[r²SCAN+rVV10] H/Si0.5Ge0.5(100)-(2×1) at a coverage of one H on each dimer atom, etch step H2O2(g) → H2O (near the surface, with no covalent bond to it) + O (on a further Si and a further Si), with the surface's Si-Si parted (the first reaction of H2O2 near the Si-Ge back bond of (*Ge)2(*GeH)SiH), near the site: one Ge that starts bonded to Si at 2.39, Si at 2.40, Si at 2.44 and Ge at 2.45 Å, 1.22 nm² cell (remark: one random arrangement of the alloy): change in the slab's outward dipole per simulation cell on going from the unreacted surface to the saddle point = 0.03 e Å, Hirshfeld partial charge on the reacting germanium in the transition state = 0.00 e, Hirshfeld partial charge on the reacting silicon in the transition state = 0.09 e, shift in the cell's outward dipole moment in the adsorbed-product state, referenced to the surface before the step = -0.07 e Å
[r²SCAN+rVV10] NiCl2(10-14) surface with one added formula unit of NiCl2, reaction NiBr* + Cl* + HBr(g) → NiBr2* + HCl(g) at the added Ni atom (originally bonded to 4 Cl), 1.44 nm² cell (remark: not checked against measurements): reaction energy of the ligand's uptake = -0.16 eV
[HSE06] indium phosphide (InP), silicon-hydrogen pair (Si(In)–H(i)), charge +1, spin 1/2, about C3v symmetry, nucleus: Si with 1 H at 1.75 Å and 3 P at 2.27 Å, part of the defect, 3.33 Å from the atom with the most spin (remark: this charge is never the stable one): N↑ − N↓ in the atom's Voronoi cell = 0.248 electrons, s-projected spin magnetization within the atom's PAW sphere = 0.043 electrons, p contribution to the site's PAW-sphere spin magnetisation = 0.135 electrons, d contribution to the site's PAW-sphere spin magnetisation = 0.001 electrons
[rev-vdW-DF2] unmodified iridium (111), ordered monolayer of the alcohol C12H26O (R-OH → RO* + ½ H2, R = dodecyl), 4.49 molecules per nm², 2 per cell: number of tail bonds in the gauche conformation = 0 per cell, mean count of surface attachment bonds = 1.5 per molecule, mean d(O_mol–Ir_surf) = 2.11 angstrom
[r²SCAN+rVV10] monoclinic (P21/c) HfO2 with Ca on 3.12% of the cation sites, compensating vacancies on 1.56% of the O sites and uncompensated vacancies on 3.12% of the O sites, stress-free, one quasi-random Hf31CaO61 cell (remark: not checked against measurements; a structure wasn't relaxed in its final electronic state): short lattice constant of the pseudocubic cell = 5.092 angstrom, pseudocubic lattice parameter bpc, with apc ≤ bpc ≤ cpc = 5.179 angstrom, length of the longest pseudocubic cell edge = 5.263 angstrom
[DD-r²SCAN] gallium nitride (GaN), lithium-magnesium pair (Li(Ga)–Mg(Ga)), in its lowest form at each charge (remark: not checked against measurements): relaxation volume at charge -1, Fermi level at the top of the valence band = 6.3 Å^3, Ω_rel for q = -1 with EF at the conduction-band minimum = 0.2 Å^3, biaxial strain coefficient of the formation energy ((001) plane, tensile strain positive) in charge state -1, Fermi energy at the valence-band maximum = -136 meV/%, strain derivative of the defect formation energy for uniaxial stress along [100] (tensile strain positive), charge state -1, EF at the VBM, minimum over defect orientations = -67 meV/%, max ∂E_form/∂ε for [100] uniaxial stress, tension positive, maximum taken over orientations, charge state q = -1, εF = VBM = -36 meV/%
[CCSD(T)//ωB97X-D3(BJ)] gas-phase ion-pair formation e⁻ + TiCp(NMe2) → Ti(NMe2)⁺ + Cp⁻ + e⁻ (remark: not checked against measurements): 0 K thermochemical limit for the reaction = 8.72 eV
[LAK on r²SCAN geometries] 4H-SiC (P63mc) with Zn on 1.56% of the Si sites (7.6×10²⁰ cm⁻³), periodic array of neutral dopants, site beside 4 C (hexagonal), at the undoped r2SCAN lattice, site symmetry 3m, no spin-orbit coupling (remark: not checked against measurements; another form is close in energy, and other methods may prefer it): shift upon doping of the lowest component of the split minority-spin CBM = 0.056 eV, share of the minority-spin CBM spectral weight carried by the lowest split level = 89 %, doping-induced conduction-band-edge shift ΔEc for the second-lowest split component (minority spin) = 0.241 eV, spectral weight of the next-to-lowest minority-spin level formed by the splitting of the bottom of the conduction band = 8 %
[r²SCAN ΔSCF on r²SCAN+rVV10 geometries] bare (0001) face of beta-Si3N4, C atom (in C5MoO5; bonded to O and Mo, and to N of the surface; C-O 1.35 Å, C-Mo 2.46 Å, C-surface N 1.33 Å) of reacted Mo(CO)6 (split into C5MoO5 (on N and Si) and CO (on N and Si)), coverage 0.67 per nm² (remark: not checked against measurements; the surface is metastable, as it has a lower form; other products may be lower): initial-state part of the C 1s shift (relative to C bonded to O and Mo in gaseous hexacarbonylmolybdenum) = 0.76 eV
[HISS] an O vacancy near the interface of nitrided SiO2 on 4H-SiC(11-20), 2.6 Å into the amorphous SiO2 from interface 1, at a site bonded to 2 Si, Fermi level at the VBM of 4H-SiC, against O2 molecules (remark: one site in one model; its rebonding leaves an atom further out short of a bond; not converged with the cell's size; not checked against measurements): formation energy of the +2 charge state = 5.65 eV
[r²SCAN] palladium silicide (Pd2Si) (P-62m), vacancy-mediated gold diffusion, on Pd's site, paired with a vacancy of Pd (remark: not checked against measurements): vacancy–solute binding energy, positive for attraction = 0.05 eV
[r²SCAN+rVV10//rev-vdW-DF2] Ti(CH3)Cl3_ads + H_ads → TiCl3_ads + CH4_ads on the Si-terminated C54-TiSi2(111) surface pre-covered by 17.6 hydrogen atoms per square nanometre, 1.36 nm² cell (remark: the same calculation in rev-vdW-DF2 missed its lab check on clean surfaces' barriers; the layer has a lower arrangement that the search missed; the barrier may be far too high, as the path may not begin at the reactant's lowest pose; the surface itself rearranges; the layer rearranges into a higher form than its reference, and a lower one may exist; the search may have missed a lower arrangement of the layer; may include a further rebuilding of the surface): ΔETS relative to the clean surface (gas-phase reference for both) = 0.86 eV
[LAK on r²SCAN geometries] Ga-Zn-O in the amorphous phase (Ga:Zn at. ratio 1:1), Zn atom (bonded to 5 O; 3.74 Å from the defect) at an O vacancy holding two H (charge 0; as two H on metals; the missing O was bonded to 2 Ga and 1 Zn; nearest metals Ga at 1.7 Å, Ga at 2.0 Å, Zn at 2.4 Å, Zn at 3.0 Å and Zn at 3.3 Å) (remark: such values missed their lab check; a learned potential made the glass): C_Q(⁶⁷Zn) = -32.2 MHz
[r²SCAN-D4//ωB97X-D3(BJ)] gas-phase oxygen transfer WCp2 + N2O → WOCp2 + N2 (remark: the same calculation in ωB97M-V missed its lab check on activation energies; spin-contaminated; strong spin-orbit coupling is left out; a far lower saddle may exist): Δ‡H at 298 K (singlet PES, referenced to separated reactants) = 44.9 kJ mol⁻¹
[transition-state theory with Eckart tunneling on ωB97M-V//ωB97X-D3(BJ)] exchange reaction WH2(CH3)4(g) + SiH4(g) → WH3(CH3)3(g) + SiH3CH3(g) (remark: not checked against measurements; part of the path wasn't followed, so the barrier may be higher): common logarithm of the limiting high-pressure reaction probability per collision at 100 °C = -11.8, common logarithm of the limiting high-pressure reaction probability per collision at 200 °C = -10.5, common logarithm of the limiting high-pressure reaction probability per collision at 300 °C = -9.6, common logarithm of the limiting high-pressure reaction probability per collision at 400 °C = -9.0
[r²SCAN] amorphous In-Ga-Zn-O (In:Ga:Zn = 1:1:2), O atom (bonded to 4 In; 2.95 Å from the defect) at an O vacancy with one H 4.3 Å away (charge -1; as H on metal; the missing O was bonded to 2 In and 2 Zn; the metals nearest to the vacant site are In at 1.7 Å, Zn at 1.9 Å, Zn at 2.0 Å, Zn at 2.6 Å and Zn at 3.3 Å) (remark: such values missed their lab check; a learned potential made the glass; it may ionize in a larger cell; metals trap two of the electrons, and in HSE06 such forms are almost never as stable as charge +1; includes a lasting rearrangement of the glass; the sign means little, as η is near 1): ¹⁷O quadrupole coupling C_Q (eQV_zz/h) = -1.58 MHz, asymmetry parameter of the nuclear quadrupole interaction = 0.93
[PBEsol (partly with r²SCAN force constants) + T-matrix and Boltzmann transport] magnesium oxide (MgO), carbon in an interstitial position, charge +4, no free-carrier scattering, 1e20 defects/cm³ (remark: the same calculation in r2SCAN missed its lab check on dopants that give free carriers; the defect's scattering is probably a little low): kL (T = 300 K, boundary scattering length 20 nm) = 13.2 W/m·K, kL (T = 300 K, boundary scattering length 100 nm) = 18.9 W/m·K, kL (T = 300 K, boundary scattering length 1000 nm) = 24.9 W/m·K
[r²SCAN on r²SCAN+rVV10 geometries] AlN(10-10), with one NH2 on each top Al and one H on each top N, C atom (in C5H7O2, which has no bond to the surface; bonded to 3 H and C; one of 2 alike) of reacted acetylacetone (enol) (split into C5H7O2 (with no bond to the surface) and H (on N)), coverage 1.08 per nm² (remark: other products may be lower): ground-state QTAIM charge of C = -0.01 e, C Bader charge (core-hole state, incl. hole charge) = -1.12 e, change in adsorbate Bader electron population from the ground state to the core-hole state (overestimates electron transfer) = 0.09, spread of the C 1s initial-state shifts across like atoms (highest minus lowest) = 0.08 eV
[RPBE on r²SCAN geometries] TaN (P-62m), interstitial W (remark: not checked against measurements; may not be converged with the cell's size): W defect formation energy (reference: elemental bulk W) = 9.81 eV
[r²SCAN on r²SCAN+rVV10 geometries] Fe replacing Zn at the 180° (21-30) DW in wurtzite-phase ZnO, an IDB* with a kink every 2½ cells, whose step moves those kinks, charge +1, one defect per 89 Å² of wall (remark: not checked against measurements): activation energy for motion of an equal area of pristine domain wall = 0.486 eV
[CCSD(T)//ωB97X-D3(BJ)] gas-phase dissociative electron attachment e⁻ + LaCl2(NEtMe) → LaCl(NEtMe)⁻ + Cl (remark: not checked against measurements): 0 K thermochemical limit for the reaction = 4.27 eV
[r²SCAN+rVV10] a shorted capacitor of tetragonal (P4mm) KNbO3 (001) between Rh-ended RhAl(001) electrodes, 16 cation planes thick, ending in NbO2 below and KO above, CsCl-type RhAl strained to fit the film, abrupt single-domain model, polarized toward the top interface, reached by spontaneous reversal from the opposite polarity, planes counted from the interface that the polarization points away from (remark: not checked against measurements; the electrode is strained by up to 5.6%): avg. cation Bader charge, cation plane no. 1 = 2.61 e, avg. cation Bader charge, cation plane no. 2 = 0.84 e, avg. cation Bader charge, cation plane no. 3 = 2.84 e, avg. cation Bader charge, cation plane no. 4 = 0.83 e, avg. cation Bader charge, cation plane no. 5 = 2.85 e, avg. cation Bader charge, cation plane no. 6 = 0.83 e
[r²SCAN on r²SCAN+rVV10 geometries] vitreous Ta2O5, one Ne atom, at one cell's bottleneck, in a ring of 5 Ta and 5 O atoms, centred 1.82 Å from the nearest atom of the undisturbed glass, closest contact Ne to O 2.48 Å (remark: not checked against measurements; a learned potential made the glass; the top is approximate, as no saddle converged): energy barrier for permeation from the gas phase to the highest saddle point on the most favourable path through the glass = 0.56 eV, diffusion barrier (highest point on the lowest-barrier path through the glass, relative to the lowest-energy site) = 0.59 eV
[HSE06 on r²SCAN+rVV10 geometries] parallel AbC BccB stacking of a GaSe-prototype AlS layer on a HfS2 layer, sites lettered from the bottom, anions in capitals, strained to a common lattice (remark: not checked against measurements): highest valence-band energy minus the top-side vacuum energy, at 0.30 of the way from the Γ point to the K point = -6.646 eV, layer 1 contribution to the VBM (layers counted from the bottom) = 9 %, layer 2 contribution to the VBM (layers counted from the bottom) = 91 %, CBM energy at the M point referenced to the top-surface vacuum level = -4.989 eV, contribution of layer 1 from the bottom to the conduction band minimum = 100 %, contribution of layer 2 from the bottom to the conduction band minimum = 0.00 %
[r²SCAN+rVV10] a-SiO2 (normal density, bond-switching model), reaction Si-O + H2 → Si-H + H-O of one molecule with one Si-O bond, at one 1.64 Å bond picked for a low transition state, with the attacked Si bonded to 4 O, and the leaving O to 2 Si at an angle of 129° to the bond (remark: barely checked against measurements; the glass is a bond-switching model; probably about 0.2 eV too low, to judge by coupled cluster on molecules): ΔE‡ (relative to the separated gas molecule and glass) = 1.98 eV, ΔE‡ relative to the molecule's lowest minimum beside the bond = 2.11 eV
[r²SCAN molecular dynamics] fluorinated (-111)-oriented surface of monoclinic-phase HfO2 with fluorine at 18.3 atoms per square nanometre, one impact of a neutral 25 eV Ar atom, incident along the normal, on a line that passes 1.88 Å from F 1.8 Å above the top and 1.18 Å from F 1.2 Å above the top, slab at 0 K (remark: the total energy wasn't well conserved; one trajectory, not a mean): highest single-atom oxygen recoil energy in the target = 0.98 eV, highest single-atom hafnium recoil energy in the target = 1.93 eV, highest single-atom fluorine recoil energy in the target = 7.62 eV
[r²SCAN] amorphous In-Ga-Zn-O (In:Ga:Zn = 5:1:3), Zn atom (bonded to 4 O; 2.05 Å from the defect) at an O vacancy (charge +2; the missing O was bonded to 1 In, 1 Ga and 1 Zn; nearest metals Ga at 1.8 Å, Zn at 2.1 Å, In at 2.4 Å, Zn at 3.3 Å and In at 3.4 Å) (remark: such values missed their lab check; a learned potential made the glass): C_Q(⁶⁷Zn) = 44.8 MHz, asymmetry parameter of the nuclear quadrupole interaction = 0.82
[r²SCAN molecular dynamics] SiC (P63mc), recoiling C atom, 4H polytype, on one of the polytype's inequivalent sites, bonded to 4 Si, 192-atom cell at 0 K, kicked about 3° off [000-1], 3° from pointing at a bonded neighbour, on a line that passes 0.1 Å from the Si atom 1.9 Å ahead (remark: not checked against measurements; run without spin, though a magnetic state lies lower): stored energy of the relaxed damage for a recoil energy of 97.2 eV = 17.92 eV
[r²SCAN+rVV10] rock salt-type AlN:Ca,Sn (8.33% Ca, 8.33% Sn, relative to all cations), stress-free, one quasi-random Al40Ca4Sn4N48 cell (remark: this method missed its lab check): energy above the wurtzite phase = 337.1 meV per formula unit
[rev-vdW-DF2] MoO(NH2)Cl3* + H* → MoO(NH2)Cl2* + HCl* on the Mo/N-terminated β-Mo2N(001) surface (remark: this method missed its lab check; a much lower path may exist; the path's real top is probably higher; only an estimate, as no saddle converged): Ea relative to separately adsorbed reactants = 4.38 eV
[rev-vdW-DF2] MoOF4 adsorbed on Mo(110) precovered with 23.2 B per nm², 1.12 nm² cell (remark: this method missed its lab check on clean surfaces): adsorption energy E_ads (negative = bound) = -0.58 eV
[HSE06] germanium (Ge), sulfur on a lattice site, in its lowest form at each charge: elastic dipole P at charge +2, Fermi level at the valence band maximum, with Pij = P δij (positive for expansion of the host) = 1.8 eV